Calculated properties

formula; space group; system; functional; result
AlGaInP3; P3m1; neutral antisite Ga on the Al sublattice, periodic cell with 24 atoms; PBE; "average displacement of first-nearest-neighbor atoms away from the defect site 0.009 angstrom; maximum atomic displacement in the host lattice 0.013 angstrom"
NbTaCN; R3m; neutral antisite Ta on the Nb sublattice, relative to the pure elements, supercell of 28 atoms; r2SCAN; formation enthalpy 0.14 eV